Simulation summary

| Formula | Space group | Case | Functional | Result |
|---|---|---|---|---|
| Sc₃RuAg₂ | #123 | +2% strain along the [001] axis, no transverse cell relaxation | WC | density of states within about 0.2 eV of the Fermi level 0.741 states/eV per atom |
| TiNbCN | #99 | - | SOGGA | density of states within about 0.2 eV of the Fermi level 0.379 states/eV per atom |
| 1T-TiSe2 | P-3m1 | +2.4% uniaxial strain along [1-100], other dimensions held | HSE06+D3(BJ) | density of states within about 0.2 eV of the Fermi level 0.077 states/eV per atom |
| TaNi | #123 | - | AM05 | density of states within about 0.2 eV of the Fermi level 0.917 states/eV per atom; mean Fermi velocity 4.722 10⁵ m/s |
| SrZrPd₂ | #123 | - | PBEsol | density of states within about 0.2 eV of the Fermi level 0.653 states/eV per atom |
| TiCu4 | I4/m | - | mBEEF | density of states within about 0.2 eV of the Fermi level 0.477 states/eV per atom |
| ZnRh₂In | #225 | - | PBEsol | density of states within about 0.2 eV of the Fermi level 0.322 states/eV per atom |
| WMoSi₂C₄ | #156 | - | r2SCAN | density of states within about 0.2 eV of the Fermi level 0.372 states/eV per atom |
| Sc₂O | #164 | - | HSE06 | density of states within about 0.2 eV of the Fermi level 0.620 states/eV per atom; mean Fermi velocity 3.692 10⁵ m/s |
| LuMn₂Sb₂ | #164 | - | WC | density of states within about 0.2 eV of the Fermi level 0.686 states/eV per atom; largest spin moment on one atom 3.385 μB |
| WAl | #129 | constrained to the WSi lattice | r2SCAN | density of states within about 0.2 eV of the Fermi level 0.434 states/eV per atom; mean Fermi velocity 4.924 10⁵ m/s |
| RhCuAl₂ | #123 | - | r2SCAN | density of states within about 0.2 eV of the Fermi level 0.341 states/eV per atom; mean Fermi velocity 7.391 10⁵ m/s; shear modulus (Hill average) 67.38 GPa; Young's modulus (Hill average) 179.1 GPa; Drude plasma energy (mean over directions) 6.537 eV; Drude plasma energy (in the basal plane) 7.059 eV |
| AlPd₂Ga | #63 | - | LDA (VWN) | density of states within about 0.2 eV of the Fermi level 0.347 states/eV per atom |
| YCuGe | #186 | constrained to the YAuGe lattice | LDA | density of states within about 0.2 eV of the Fermi level 0.160 states/eV per atom |
| SnPbGe₃Si₃ | #6 | biaxially strained by +1% in the (001) plane | PBEsol | density of states within about 0.2 eV of the Fermi level 0.070 states/eV per atom; energy relative to the unstrained cell 1.927 meV/atom; mean in-plane stress, positive in tension 1.245 GPa |
| Ti4Cu3Hg | I4/mmm | - | PBEsol | density of states within about 0.2 eV of the Fermi level 1.125 states/eV per atom |
| CuAl₇ | #225 | - | vdW-DF3-opt1 | density of states within about 0.2 eV of the Fermi level 0.312 states/eV per atom |
| Ca₅Mg | #123 | - | MS1 | density of states within about 0.2 eV of the Fermi level 0.924 states/eV per atom |
| FeNi₄ | #87 | - | LDA | density of states within about 0.2 eV of the Fermi level 1.226 states/eV per atom; spin polarisation near the Fermi level -73.71 %; largest spin moment on one atom 2.799 μB |
| TaW₂MoN₄ | #25 | - | PBEsol | density of states within about 0.2 eV of the Fermi level 0.443 states/eV per atom; shear modulus (Hill average) 200.1 GPa; Young's modulus (Hill average) 511.5 GPa; Poisson's ratio (Hill average) 0.278; longitudinal speed of sound in a polycrystal 6.744 km/s; transverse speed of sound in a polycrystal 3.740 km/s |
| Nb₃Rh₂Pt | #123 | - | PBEsol | density of states within about 0.2 eV of the Fermi level 0.832 states/eV per atom; shear modulus (Hill average) 96.99 GPa; Young's modulus (Hill average) 257.4 GPa; elastic constant C11 419.4 GPa; elastic constant C12 132.6 GPa; elastic constant C13 178.6 GPa |
| CoAuNi | #107 | - | PBEsol | density of states within about 0.2 eV of the Fermi level 1.038 states/eV per atom; mean Fermi velocity 2.719 10⁵ m/s; spin polarisation near the Fermi level -68.73 %; shear modulus (Hill average) 74.61 GPa; Young's modulus (Hill average) 199.2 GPa; elastic constant C11 327.4 GPa |
| BaCdIn₃ | #119 | +1% strain applied along the [100] axis | SG4 | density of states within about 0.2 eV of the Fermi level 0.358 states/eV per atom |
| WRuCoNi | #47 | biaxially strained by +2% in the (001) plane | HSE06 | density of states within about 0.2 eV of the Fermi level 0.440 states/eV per atom; spin polarisation near the Fermi level 22.10 %; largest spin moment on one atom 2.007 μB; energy relative to the unstrained cell 10.18 meV/atom; mean in-plane stress, positive in tension 6.118 GPa |